Calculated properties

## gas-phase ligand-exchange reaction Al(CH₃)₂Cl + SnCl₄ → Al(CH₃)Cl₂ + Sn(CH₃)Cl₃
transition-state theory with Eckart tunneling on CCSD(T)//ωB97X-D3(BJ) results
remark: not checked against measurements; overstated, as the saddle lies below the reactants; its basis overbinds saddles with such heavy atoms, so the barrier is probably too low
log10 of the bimolecular rate constant in cm³/(molecule·s) at 100 °C (high-pressure limit): -16.2
log10 of the bimolecular rate constant in cm³/(molecule·s) at 200 °C (high-pressure limit): -16.0
log10 of the bimolecular rate constant in cm³/(molecule·s) at 300 °C (high-pressure limit): -15.8
log10 of the bimolecular rate constant in cm³/(molecule·s) at 400 °C (high-pressure limit): -15.7